Relaxed structures from a DFT study of these cases:
- Mo(CO)6 adsorbed on a full inhibitor layer of (dimethylamino)dimethyl(octyl)silane (bound by SiMe2(nOct)(NMe2) → SiC12H28N* + ½ H2; 1.1 per nm²) on bare TiN(100)
- the reaction Mo(CO)6 → Mo(CO)5* + CO* at a full inhibitor layer of (dimethylamino)dimethyl(octyl)silane (bound by SiMe2(nOct)(NMe2) → SiC12H28N* + ½ H2; 1.1 per nm²) on bare TiN(100)
- Mo(CO)6 adsorbed on a full inhibitor layer of (dimethylamino)dimethyl(octyl)silane (bound by SiMe2(nOct)(NMe2) → SiC12H28N* + ½ H2; 1.1 per nm²), less one molecule per cell, on bare TiN(100)

They can include metastable forms and reference structures, such as a clean host or a free molecule. Learned potentials proposed many of the starting structures, and made any amorphous part.

A slab (C24H56N82Si2Ti80), relaxed in r2SCAN+rVV10 with the first 80 atoms held:
244
Lattice="13.3585 0 0 0 13.3585 0 0 0 25" pbc="T T F"
N 0 0 6
N 6.679 0 6
Ti 4.676 0.668 6
Ti 11.355 0.668 6
N 2.672 1.336 6
N 9.351 1.336 6
Ti 0.668 2.004 6
Ti 7.347 2.004 6
N 5.343 2.672 6
N 12.023 2.672 6
Ti 3.34 3.34 6
Ti 10.019 3.34 6
N 1.336 4.008 6
N 8.015 4.008 6
Ti 6.011 4.676 6
Ti 12.691 4.676 6
N 4.008 5.343 6
N 10.687 5.343 6
Ti 2.004 6.011 6
Ti 8.683 6.011 6
N 0 6.679 6
N 6.679 6.679 6
Ti 4.676 7.347 6
Ti 11.355 7.347 6
N 2.672 8.015 6
N 9.351 8.015 6
Ti 0.668 8.683 6
Ti 7.347 8.683 6
N 5.343 9.351 6
N 12.023 9.351 6
Ti 3.34 10.019 6
Ti 10.019 10.019 6
N 1.336 10.687 6
N 8.015 10.687 6
Ti 6.011 11.355 6
Ti 12.691 11.355 6
N 4.008 12.023 6
N 10.687 12.023 6
Ti 2.004 12.691 6
Ti 8.683 12.691 6
Ti 0 0 8.112
Ti 6.679 0 8.112
N 4.676 0.668 8.112
N 11.355 0.668 8.112
Ti 2.672 1.336 8.112
Ti 9.351 1.336 8.112
N 0.668 2.004 8.112
N 7.347 2.004 8.112
Ti 5.343 2.672 8.112
Ti 12.023 2.672 8.112
N 3.34 3.34 8.112
N 10.019 3.34 8.112
Ti 1.336 4.008 8.112
Ti 8.015 4.008 8.112
N 6.011 4.676 8.112
N 12.691 4.676 8.112
Ti 4.008 5.343 8.112
Ti 10.687 5.343 8.112
N 2.004 6.011 8.112
N 8.683 6.011 8.112
Ti 0 6.679 8.112
Ti 6.679 6.679 8.112
N 4.676 7.347 8.112
N 11.355 7.347 8.112
Ti 2.672 8.015 8.112
Ti 9.351 8.015 8.112
N 0.668 8.683 8.112
N 7.347 8.683 8.112
Ti 5.343 9.351 8.112
Ti 12.023 9.351 8.112
N 3.34 10.019 8.112
N 10.019 10.019 8.112
Ti 1.336 10.687 8.112
Ti 8.015 10.687 8.112
N 6.011 11.355 8.112
N 12.691 11.355 8.112
Ti 4.008 12.023 8.112
Ti 10.687 12.023 8.112
N 2.004 12.691 8.112
N 8.683 12.691 8.112
N 6.68 0.002 10.235
Ti 4.677 0.679 10.239
Ti 11.357 0.667 10.223
N 2.675 1.337 10.244
N 9.348 1.331 10.241
Ti 0.673 2.001 10.226
Ti 7.348 2.039 10.215
N 12.018 2.672 10.243
Ti 3.358 3.338 10.241
Ti 10.001 3.349 10.23
N 1.338 4.006 10.24
Ti 6.021 4.652 10.223
Ti 12.683 4.674 10.228
N 4.012 5.346 10.239
N 10.684 5.344 10.247
Ti 2.002 6.011 10.226
Ti 8.676 5.984 10.228
N -0.001 6.678 10.239
N 6.68 6.682 10.235
Ti 11.357 7.346 10.223
Ti 4.677 7.358 10.239
N 2.675 8.016 10.244
N 9.348 8.01 10.241
Ti 0.673 8.68 10.226
Ti 7.348 8.718 10.215
N 12.018 9.351 10.243
Ti 3.358 10.017 10.241
Ti 10.001 10.029 10.23
N 1.338 10.685 10.24
Ti 6.021 11.331 10.223
Ti 12.683 11.353 10.228
N 4.012 12.025 10.239
N 10.684 12.023 10.247
Ti 2.002 12.691 10.226
Ti 8.676 12.663 10.228
N -0.001 13.357 10.239
N 5.346 2.669 10.253
N 8.013 4.01 10.252
N 5.346 9.348 10.253
N 8.013 10.689 10.252
Ti 6.682 -0.001 12.212
Ti 2.675 1.339 12.239
Ti 9.362 1.335 12.223
Ti 12.024 2.668 12.235
Ti 1.33 4.005 12.229
Ti 3.997 5.348 12.246
Ti 10.68 5.341 12.247
Ti 6.682 6.678 12.212
Ti 13.356 6.678 12.234
Ti 2.675 8.018 12.239
Ti 9.362 8.014 12.223
Ti 12.024 9.347 12.235
Ti 1.33 10.684 12.229
Ti 3.997 12.027 12.246
Ti 10.68 12.02 12.248
Ti 13.356 13.357 12.234
N 7.365 1.982 12.285
Ti 5.365 2.679 12.345
N 5.993 4.699 12.301
N 7.365 8.661 12.286
Ti 5.364 9.358 12.344
N 5.993 11.379 12.301
N 4.685 0.671 12.391
N 11.355 0.666 12.385
N 0.668 2.004 12.384
N 3.338 3.34 12.393
N 10.018 3.332 12.402
Ti 8.008 3.994 12.443
N 12.689 4.671 12.394
N 1.996 6.013 12.388
N 8.677 6.015 12.393
N 4.685 7.35 12.391
N 11.355 7.345 12.385
N 0.668 8.684 12.384
N 3.338 10.019 12.393
N 10.018 10.011 12.402
Ti 8.007 10.672 12.443
N 12.689 11.351 12.394
N 1.996 12.693 12.388
N 8.677 12.694 12.393
H 7.367 1.21 14.525
H 3.197 4.98 14.526
H 4.86 5.653 14.535
H 7.363 7.89 14.525
H 3.195 11.661 14.522
H 4.858 12.335 14.538
N 6.087 2.875 14.643
C 7.299 3.787 14.568
N 6.083 9.554 14.642
C 7.296 10.466 14.568
H 3.602 8.203 14.85
H 3.61 1.523 14.853
H 7 4.799 14.873
H 9.965 5.512 14.899
H 6.996 11.478 14.873
H 9.994 12.174 14.884
H 1.304 0.744 14.961
H 12.697 2.291 15.016
H 1.754 3.203 15.007
H 12.337 6.495 14.958
H 1.294 7.425 14.959
H 12.689 8.978 15.014
H 1.747 9.884 15.001
H 12.353 13.167 14.954
H 5.716 0.829 15.08
H 10.319 1.273 15.095
C 6.527 1.557 15.136
C 4.111 5.105 15.118
H 5.712 7.509 15.079
H 10.31 7.968 15.094
C 6.523 8.237 15.135
C 4.107 11.785 15.116
H 8.029 3.442 15.315
H 8.024 10.121 15.317
Si 4.799 3.474 15.722
Si 4.794 10.153 15.719
C 3.478 2.133 15.761
C 3.47 8.813 15.757
C 9.808 12.672 15.849
H 8.74 12.909 15.843
C 12.118 0.386 15.862
C 10.614 0.608 15.92
C 1.083 1.347 15.855
C 12.953 1.659 15.88
C 2.01 2.556 15.858
C 9.787 6.016 15.861
H 8.72 6.261 15.858
C 12.105 7.076 15.864
C 10.601 7.306 15.923
C 1.074 8.03 15.853
C 12.945 8.346 15.879
C 2.003 9.238 15.853
H 3.841 5.753 15.956
H 3.835 12.431 15.955
H 6.892 1.607 16.172
H 6.886 8.287 16.172
H 3.706 1.452 16.594
H 3.697 8.132 16.59
H 1.331 0.706 16.712
H 12.414 6.448 16.707
H 1.321 7.39 16.71
H 12.43 13.115 16.703
H 10.36 1.143 16.845
H 12.707 2.249 16.772
H 1.836 3.157 16.759
H 10.352 7.848 16.845
H 12.702 8.939 16.769
H 1.83 9.84 16.754
H 11.089 4.63 16.924
H 9.419 10.842 16.944
H 11.12 11.293 16.909
H 9.384 4.2 16.974
C 10.08 5.04 16.995
C 10.105 11.691 16.977
C 5.479 3.775 17.442
H 6.245 4.554 17.432
C 5.471 10.451 17.441
H 6.248 11.22 17.431
H 5.917 2.88 17.888
H 5.896 9.552 17.892
H 9.986 5.53 17.969
H 9.999 12.171 17.954
H 4.674 4.111 18.103
H 4.668 10.8 18.098

A slab (C30H56MoN82O6Si2Ti80), relaxed in r2SCAN+rVV10 with the first 80 atoms held:
257
Lattice="13.3585 0 0 0 13.3585 0 0 0 30" pbc="T T F"
N 0 0 6
N 6.679 0 6
Ti 4.676 0.668 6
Ti 11.355 0.668 6
N 2.672 1.336 6
N 9.351 1.336 6
Ti 0.668 2.004 6
Ti 7.347 2.004 6
N 5.343 2.672 6
N 12.023 2.672 6
Ti 3.34 3.34 6
Ti 10.019 3.34 6
N 1.336 4.008 6
N 8.015 4.008 6
Ti 6.011 4.676 6
Ti 12.691 4.676 6
N 4.008 5.343 6
N 10.687 5.343 6
Ti 2.004 6.011 6
Ti 8.683 6.011 6
N 0 6.679 6
N 6.679 6.679 6
Ti 4.676 7.347 6
Ti 11.355 7.347 6
N 2.672 8.015 6
N 9.351 8.015 6
Ti 0.668 8.683 6
Ti 7.347 8.683 6
N 5.343 9.351 6
N 12.023 9.351 6
Ti 3.34 10.019 6
Ti 10.019 10.019 6
N 1.336 10.687 6
N 8.015 10.687 6
Ti 6.011 11.355 6
Ti 12.691 11.355 6
N 4.008 12.023 6
N 10.687 12.023 6
Ti 2.004 12.691 6
Ti 8.683 12.691 6
Ti 0 0 8.112
Ti 6.679 0 8.112
N 4.676 0.668 8.112
N 11.355 0.668 8.112
Ti 2.672 1.336 8.112
Ti 9.351 1.336 8.112
N 0.668 2.004 8.112
N 7.347 2.004 8.112
Ti 5.343 2.672 8.112
Ti 12.023 2.672 8.112
N 3.34 3.34 8.112
N 10.019 3.34 8.112
Ti 1.336 4.008 8.112
Ti 8.015 4.008 8.112
N 6.011 4.676 8.112
N 12.691 4.676 8.112
Ti 4.008 5.343 8.112
Ti 10.687 5.343 8.112
N 2.004 6.011 8.112
N 8.683 6.011 8.112
Ti 0 6.679 8.112
Ti 6.679 6.679 8.112
N 4.676 7.347 8.112
N 11.355 7.347 8.112
Ti 2.672 8.015 8.112
Ti 9.351 8.015 8.112
N 0.668 8.683 8.112
N 7.347 8.683 8.112
Ti 5.343 9.351 8.112
Ti 12.023 9.351 8.112
N 3.34 10.019 8.112
N 10.019 10.019 8.112
Ti 1.336 10.687 8.112
Ti 8.015 10.687 8.112
N 6.011 11.355 8.112
N 12.691 11.355 8.112
Ti 4.008 12.023 8.112
Ti 10.687 12.023 8.112
N 2.004 12.691 8.112
N 8.683 12.691 8.112
N 6.681 0.003 10.235
Ti 4.674 0.681 10.243
Ti 11.36 0.655 10.223
N 2.672 1.338 10.249
N 9.351 1.328 10.246
Ti 0.663 1.975 10.237
Ti 7.354 2.036 10.22
N 12.018 2.672 10.247
Ti 3.358 3.341 10.24
Ti 9.992 3.335 10.236
N 1.338 4.002 10.241
Ti 6.023 4.65 10.222
Ti 12.689 4.687 10.221
N 4.013 5.347 10.238
N 10.685 5.34 10.245
Ti 2.006 6.022 10.225
Ti 8.68 5.979 10.229
N 0.002 6.68 10.234
N 6.682 6.68 10.234
Ti 4.677 7.36 10.242
Ti 11.364 7.353 10.225
N 2.673 8.021 10.243
N 9.349 8.01 10.239
Ti 0.659 8.678 10.233
Ti 7.343 8.718 10.211
N 12.017 9.355 10.243
Ti 3.367 10.016 10.236
Ti 10.009 10.034 10.234
N 1.336 10.685 10.241
Ti 6.024 11.332 10.216
Ti 12.677 11.366 10.233
N 4.007 12.029 10.241
Ti 1.98 12.701 10.227
Ti 8.687 12.671 10.24
N 13.356 13.356 10.243
N 5.346 2.669 10.257
N 8.013 4.008 10.254
N 5.347 9.349 10.255
N 8.016 10.691 10.25
N 10.683 12.022 10.259
Ti 6.682 0.001 12.214
Ti 12.029 2.676 12.231
Ti 1.337 4.007 12.225
Ti 0.009 6.684 12.248
Ti 6.684 6.68 12.213
Ti 9.363 8.014 12.219
Ti 1.331 10.685 12.219
N 11.35 0.686 12.307
Ti 2.671 1.338 12.254
Ti 9.362 1.343 12.295
N 7.359 1.981 12.281
N 5.994 4.702 12.295
Ti 10.685 5.337 12.252
Ti 4 5.353 12.25
Ti 2.68 8.026 12.255
N 7.364 8.66 12.279
Ti 12.02 9.339 12.295
N 12.698 11.333 12.321
N 5.991 11.379 12.293
Ti 4 12.03 12.251
Ti 10.681 12.012 12.315
N 2.021 12.685 12.327
N 4.681 0.672 12.39
N 0.672 2.026 12.368
Ti 5.349 2.681 12.365
N 3.339 3.344 12.393
N 10.022 3.343 12.396
N 12.698 4.67 12.36
N 2.005 6.015 12.368
N 8.678 6.013 12.397
N 11.352 7.338 12.361
N 4.688 7.355 12.388
N 0.675 8.69 12.361
Ti 5.359 9.36 12.361
N 3.34 10.024 12.378
N 9.996 10.008 12.361
N 8.665 12.675 12.365
Ti 13.32 13.338 12.409
Ti 8.002 3.993 12.456
Ti 8.006 10.67 12.454
C 0.42 0.028 14.522
H 7.216 1.12 14.489
O 9.526 1.067 14.524
C 7.274 3.732 14.546
H 4.953 5.69 14.499
H 0.035 7.483 14.545
H 7.301 7.854 14.521
O 11.824 9.494 14.549
C 7.286 10.447 14.548
H 3.175 11.49 14.516
H 4.758 12.347 14.546
N 6.027 2.86 14.615
H 3.266 5.069 14.57
H 11.325 5.835 14.565
N 6.055 9.553 14.64
H 2.988 7.678 14.698
H 2.04 9.176 14.807
H 7.005 11.467 14.844
C 10.213 0.18 14.903
H 7.019 4.74 14.903
H 0.895 5.971 14.931
C 11.596 10.593 14.927
H 5.56 0.845 15.09
C 6.413 1.52 15.11
C 4.207 5.19 15.124
H 5.641 7.528 15.092
C 6.475 8.228 15.135
C 4.048 11.743 15.125
O 1.315 0.336 15.211
H 2.6 2.666 15.162
H 12.264 4.508 15.248
H 8.006 3.327 15.257
H 8.017 10.107 15.296
H 9.044 6.342 15.423
C 0.399 6.848 15.369
C 2.505 8.38 15.402
C 11.666 5.387 15.516
H 3.672 1.359 15.555
Si 4.815 3.536 15.757
H 9.999 4.08 15.838
Si 4.871 10.218 15.822
Mo 11.574 12.388 15.794
C 3.365 2.355 15.886
H 3.985 5.872 15.949
H 3.673 12.384 15.928
H 6.814 1.561 16.131
C 12.564 6.405 16.209
C 1.412 7.648 16.186
H 6.853 8.271 16.166
C 10.442 4.959 16.317
C 3.563 8.968 16.342
C 9.389 6.056 16.423
H 11.988 7.293 16.49
C 12.057 0.832 16.642
C 13.258 11.64 16.681
H 0.875 8.395 16.784
H 1.09 3.594 16.924
H 1.885 6.97 16.908
H 9.774 6.951 16.915
H 4.067 8.151 16.876
H 8.518 5.718 16.989
O 12.362 1.847 17.087
H 12.934 5.965 17.141
H 3.028 9.518 17.13
O 0.885 11.261 17.139
H 6.464 11.517 17.236
C 10.3 11.801 17.174
H 2.065 1.377 17.303
C 2.723 2.25 17.275
H 6.453 4.516 17.341
H 10.757 4.638 17.316
C 5.624 3.81 17.421
C 5.766 10.693 17.392
H 2.511 4.387 17.587
C 1.901 3.475 17.656
H 6.336 9.867 17.823
H 6.012 2.89 17.864
H 3.495 2.079 18.035
O 9.537 11.451 17.964
H 4.898 4.226 18.124
H 5.035 11.011 18.141
H 12.882 4.46 18.632
H 0.792 2.406 19.149
C 1.306 3.369 19.055
H 11.356 6.095 19.207
H 0.825 5.461 19.257
C 0.326 4.488 19.375
H 2.116 3.36 19.795
H 10.429 4.899 20.112
C 11.027 5.809 20.208
H 10.373 6.603 20.574
H 12.493 3.475 20.844
C 13.084 4.396 20.772
C 12.209 5.591 21.147
H 12.828 6.495 21.166
H 0.534 4.3 21.506
H 11.839 5.453 22.167

A slab (C30H56MoN82O6Si2Ti80), relaxed in r2SCAN+rVV10 with the first 80 atoms held:
257
Lattice="13.3585 0 0 0 13.3585 0 0 0 30" pbc="T T F"
N 0 0 6
N 6.679 0 6
Ti 4.676 0.668 6
Ti 11.355 0.668 6
N 2.672 1.336 6
N 9.351 1.336 6
Ti 0.668 2.004 6
Ti 7.347 2.004 6
N 5.343 2.672 6
N 12.023 2.672 6
Ti 3.34 3.34 6
Ti 10.019 3.34 6
N 1.336 4.008 6
N 8.015 4.008 6
Ti 6.011 4.676 6
Ti 12.691 4.676 6
N 4.008 5.343 6
N 10.687 5.343 6
Ti 2.004 6.011 6
Ti 8.683 6.011 6
N 0 6.679 6
N 6.679 6.679 6
Ti 4.676 7.347 6
Ti 11.355 7.347 6
N 2.672 8.015 6
N 9.351 8.015 6
Ti 0.668 8.683 6
Ti 7.347 8.683 6
N 5.343 9.351 6
N 12.023 9.351 6
Ti 3.34 10.019 6
Ti 10.019 10.019 6
N 1.336 10.687 6
N 8.015 10.687 6
Ti 6.011 11.355 6
Ti 12.691 11.355 6
N 4.008 12.023 6
N 10.687 12.023 6
Ti 2.004 12.691 6
Ti 8.683 12.691 6
Ti 0 0 8.112
Ti 6.679 0 8.112
N 4.676 0.668 8.112
N 11.355 0.668 8.112
Ti 2.672 1.336 8.112
Ti 9.351 1.336 8.112
N 0.668 2.004 8.112
N 7.347 2.004 8.112
Ti 5.343 2.672 8.112
Ti 12.023 2.672 8.112
N 3.34 3.34 8.112
N 10.019 3.34 8.112
Ti 1.336 4.008 8.112
Ti 8.015 4.008 8.112
N 6.011 4.676 8.112
N 12.691 4.676 8.112
Ti 4.008 5.343 8.112
Ti 10.687 5.343 8.112
N 2.004 6.011 8.112
N 8.683 6.011 8.112
Ti 0 6.679 8.112
Ti 6.679 6.679 8.112
N 4.676 7.347 8.112
N 11.355 7.347 8.112
Ti 2.672 8.015 8.112
Ti 9.351 8.015 8.112
N 0.668 8.683 8.112
N 7.347 8.683 8.112
Ti 5.343 9.351 8.112
Ti 12.023 9.351 8.112
N 3.34 10.019 8.112
N 10.019 10.019 8.112
Ti 1.336 10.687 8.112
Ti 8.015 10.687 8.112
N 6.011 11.355 8.112
N 12.691 11.355 8.112
Ti 4.008 12.023 8.112
Ti 10.687 12.023 8.112
N 2.004 12.691 8.112
N 8.683 12.691 8.112
Ti 11.378 0.647 10.248
Ti 4.674 0.679 10.235
N 2.673 1.336 10.249
N 9.354 1.326 10.243
Ti 0.667 1.982 10.243
Ti 7.346 2.037 10.207
N 5.347 2.669 10.248
N 12.018 2.67 10.244
Ti 3.364 3.342 10.232
Ti 9.996 3.347 10.231
N 1.341 4.008 10.233
Ti 6.03 4.652 10.222
Ti 12.686 4.683 10.218
N 4.017 5.35 10.237
N 10.686 5.345 10.247
Ti 2.006 6.027 10.22
Ti 8.684 5.991 10.238
N -0.001 6.689 10.241
N 6.683 6.681 10.237
Ti 4.676 7.365 10.244
Ti 11.353 7.359 10.233
N 2.672 8.023 10.247
N 9.351 8.008 10.248
Ti 0.665 8.699 10.243
Ti 7.362 8.709 10.219
Ti 3.346 10.019 10.245
Ti 10.009 10.024 10.238
N 1.334 10.69 10.249
Ti 6.018 11.326 10.215
Ti 12.685 11.364 10.242
N 4.004 12.026 10.241
Ti 1.978 12.688 10.244
Ti 8.686 12.658 10.228
N 0 13.356 10.215
N 6.681 13.357 10.23
N 8.016 4.01 10.255
N 5.345 9.348 10.254
N 12.018 9.357 10.267
N 8.012 10.685 10.25
N 10.687 12.019 10.268
Ti 9.366 1.325 12.234
Ti 12.02 2.682 12.232
Ti 1.334 4.01 12.213
Ti 4.004 5.345 12.242
Ti 6.686 6.679 12.221
Ti 6.682 13.356 12.207
Ti 13.356 0.026 12.328
Ti 2.689 1.351 12.253
N 7.369 1.977 12.262
Ti 5.367 2.668 12.347
N 5.997 4.696 12.3
N 12.701 4.675 12.344
Ti 10.687 5.339 12.256
Ti 0.004 6.687 12.254
N 11.368 7.341 12.349
Ti 2.677 8.024 12.268
Ti 9.372 8.003 12.304
N 7.358 8.656 12.272
Ti 12.016 9.365 12.342
N 9.987 10.019 12.312
Ti 1.328 10.695 12.316
N 5.989 11.379 12.286
N 12.69 11.36 12.29
Ti 3.994 12.03 12.255
Ti 10.686 11.999 12.343
N 4.689 0.672 12.38
N 11.328 0.678 12.368
N 0.68 2.043 12.366
N 3.349 3.348 12.376
N 10.019 3.333 12.4
N 2.009 6.012 12.355
N 8.677 5.999 12.394
N 4.686 7.347 12.385
N 0.663 8.684 12.356
Ti 5.348 9.352 12.363
N 3.346 10.022 12.38
N 2.02 12.704 12.358
N 8.665 12.682 12.361
Ti 8.006 3.989 12.463
Ti 7.985 10.67 12.451
C 13.174 0.42 14.463
H 7.375 1.101 14.456
H 4.908 5.471 14.533
H 7.216 7.758 14.479
O 9.621 8.156 14.533
C 7.222 10.387 14.532
O 1.07 10.746 14.49
H 3.178 11.565 14.52
H 4.855 12.247 14.523
N 6.058 2.756 14.588
C 7.25 3.699 14.564
H 13.251 7.289 14.643
H 2.059 8.771 14.607
N 5.992 9.484 14.596
H 3.19 4.968 14.67
H 11.234 5.698 14.684
H 0.912 5.818 14.679
H 3.144 7.363 14.727
H 2.541 2.486 14.812
H 3.682 1.153 14.919
H 12.256 4.269 14.885
H 6.93 4.692 14.904
C 10.372 9.022 14.858
C 13.32 10.606 14.927
H 6.932 11.396 14.853
H 5.729 0.7 15.023
H 5.542 7.466 15.048
C 6.531 1.438 15.064
C 6.393 8.146 15.085
C 4.087 11.724 15.104
C 10.169 11.985 15.13
C 4.162 4.989 15.176
O 9.455 12.905 15.247
H 7.975 3.342 15.306
C 0.417 6.573 15.304
C 2.549 8.084 15.305
H 7.948 10.029 15.271
C 11.721 5.05 15.438
O 13.02 0.929 15.471
C 3.3 2.025 15.463
Mo 11.514 10.496 15.576
Si 4.714 3.267 15.662
H 10.118 3.657 15.708
Si 4.793 10.126 15.77
H 3.809 12.39 15.926
H 9.113 5.924 16.008
H 6.909 1.49 16.092
H 4.048 5.634 16.05
C 1.465 7.346 16.103
H 6.778 8.186 16.112
C 12.74 5.894 16.198
C 3.464 8.877 16.247
C 10.637 4.416 16.303
H 2.008 0.7 16.596
H 0.943 2.912 16.658
H 0.945 8.085 16.722
C 2.626 1.587 16.769
C 9.622 5.42 16.835
H 1.951 6.653 16.802
H 12.229 6.654 16.792
H 13.262 5.247 16.913
H 3.953 8.172 16.936
H 2.816 9.481 16.901
C 11.829 11.889 17.011
H 11.109 3.878 17.133
C 11.749 9.294 17.148
H 6.385 11.339 17.254
C 1.748 2.679 17.367
C 5.344 3.334 17.421
H 8.864 4.926 17.447
C 5.66 10.532 17.377
H 3.384 1.289 17.503
H 2.328 3.607 17.48
H 6.229 3.974 17.468
H 10.094 6.189 17.45
H 5.619 2.357 17.823
H 6.189 9.678 17.803
O 11.97 12.659 17.855
H 4.591 3.761 18.087
O 11.842 8.653 18.106
H 4.919 10.856 18.115
H 0.577 1.365 18.598
H 12.817 3.598 18.577
C 1.151 2.292 18.712
C 0.254 3.375 19.296
H 1.968 2.067 19.407
H 0.826 4.304 19.404
H 12.307 2.143 20.475
C 12.969 3.002 20.63
H 12.329 3.83 20.954
H 2.257 3.971 21.198
H 1.142 1.757 21.51
C 0.597 2.674 21.752
C 1.586 3.796 22.041
H 1.065 4.735 22.245
H 0.027 2.451 22.658
H 2.206 3.564 22.908
